r²SCAN+rVV10 with HSE06 band edges gives a Ge monovacancy (V$_\text{Ge}$) in orthorhombic K$_{2}$GeAs$_{2}$ [Ibam] a unpaired electrons (charge +2) of 0.00, a unpaired electrons (charge +1) of 1 and a unpaired electrons (charge 0) of 0.00.
r²SCAN+rVV10 with HSE06 band edges gives a Li substitutional on Mg (Li$_\text{Mg}$) in tetragonal AgMg$_{2}$AlTe$_{4}$ [I-42m] (remark: further charges may be stable) a unpaired electrons (charge 0) of 1 and a unpaired electrons (charge -1) of 0.00.
r²SCAN+rVV10 with HSE06 band edges predicts that a Se monovacancy (V$_\text{Se}$) in tetragonal Al$_{2}$TeSe$_{2}$ [I4$_{1}$md] has a unpaired electrons (charge +2) of 0.00, a unpaired electrons (charge 0) of 0.00, a unpaired electrons (charge -1) of 1 and a unpaired electrons (charge -2) of 0.00.
r²SCAN with HSE06 band edges predicts that Al on Mg's site in Mg2(SeO3)F2 [Pnma] has a unpaired electrons (charge +1) of 0.00, a unpaired electrons (charge 0) of 1, a unpaired electrons (charge -1) of 0.00 and a unpaired electrons (charge -3) of 0.00.
r²SCAN with HSE06 band edges gives a Hf monovacancy (V$_\text{Hf}$) in antipolar orthorhombic HfO$_{2}$ a unpaired electrons (charge +3) of 1, a unpaired electrons (charge +1) of 1, a unpaired electrons (charge 0) of 0.00, a unpaired electrons (charge -1) of 1, a unpaired electrons (charge -2) of 0.00 and a unpaired electrons (charge -3) of 1.
r²SCAN+rVV10 with HSE06 band edges predicts that a Si substitutional on Al (Si$_\text{Al}$) in tetragonal Cu$_{2}$InAlTe$_{4}$ [I-42m] has a unpaired electrons (charge +1) of 0.00, a unpaired electrons (charge 0) of 1 and a unpaired electrons (charge -1) of 0.00.
r²SCAN with HSE06 band edges predicts that a Cl substitutional on S (Cl$_\text{S}$) in monoclinic BaPd$_{2}$S$_{4}$ [P2$_{1}$/m] (2e site (0.8, 0.25, 0.51)) has a unpaired electrons (charge +1) of 0.00, a unpaired electrons (charge 0) of 1 and a unpaired electrons (charge -1) of 0.00.
r²SCAN with HSE06 band edges predicts that a Hg monovacancy (V$_\text{Hg}$) in orthorhombic Mg$_{2}$HgS$_{3}$ [Fdd2] (remark: further charges may be stable) has a unpaired electrons (charge +4) of 0.00, a unpaired electrons (charge +2) of 0.00, a unpaired electrons (charge -1) of 1 and a unpaired electrons (charge -2) of 0.00.